Crystal  Space group  Functional  Remark  Heat of formation [eV per atom]
RhCu2In  I-4m2, #119  SCAN  -  -0.13
Ba2Ga4Te3Se5  Pm, #6  HSE  -  -1.13
Ti4InGeN2  P-6m2, #187  SOGGA11  -  -1.18
La2ScGe2  Immm, #71  r²SCAN+SOC  -  -0.85
Sc2VPO8  I-4m2, #119  r²SCAN  -  -3.19
LaY3Ag4Te8  P1, #1  HSE  -  -1.15
Hg7Se5Te2  R3m  PBEsol+D3(BJ)  doubtful: it includes the strain energy of another functional's geometry  -0.09
Ag2SiSe3  Cmc21, #36  LDA  doubtful: it includes the strain energy of another functional's geometry  -0.16
Mn2RhGe  P4/mmm, #123  GGA-PBEsol  -  -0.19
Mg2In2Se5  P-3m1, #164  LDA  -  -0.88
AlSiO3  P-31m, #162  rMS-RPBEl  -  -2.44
La2AgSi  Fm-3m, #225  MS-PBEl  -  -0.42
Hf2LiIn  P4/mmm, #123  LDA  -  0.07
Pb4SiGe5  Cm, #8  HSE  -  0.24
Mg2Sn3O8  C2/m  SevenNet-l3i5 (machine-learned potential)  -  -1.92
MgNiPdAl  I4/mmm, #139  GGA-PBEsol  -  -0.61
Ca2Co3Ag  R-3m, #166  GGA-PBEsol  -  0.09
HfMo2C2N  P3m1, #156  optB86b-vdW  doubtful: it includes the strain energy of another functional's geometry  -0.55
LiZn2AlSe4  I-4, #82  r²SCAN  -  -1.04
CoPb2I6  C2/m, #12  r²SCAN+rVV10  -  -0.81
Cs2MoF5  P4/mmm, #123  vdW-DF2  not the ground state  -2.88
Sr2IrNi  R3m, #160  optB88-vdW  doubtful: it includes the strain energy of another functional's geometry  -0.22
In2GaNAs2  P3m1, #156  r²SCAN  -  -0.18
CuAl4Si  R-3m, #166  rMS-RPBEl  doubtful: it includes the strain energy of another functional's geometry  -0.01
Al5P2AsBi2  C2, #5  optPBE-vdW  -  -0.35
AuCuGa2Te3Se  Cm, #8  GGA-PBEsol  -  -0.23
ScGa3Se4Te2  C2, #5  rev-vdW-DF2  -  -0.57
CdHg3Zn2Te6  P3m1  r²SCAN  -  -0.36
CaHgF4  P4/mmm, #123  SevenNet-0 (machine-learned potential)  -  -2.63
GaAlSeS  P3m1, #156  MS0  doubtful: it includes the strain energy of another functional's geometry  -0.81
Sr2LuWO6  C2/m  GGA-PBEsol  -  -2.93
SrMgCu  P4/nmm, #129  rev-vdW-DF2  -  -0.10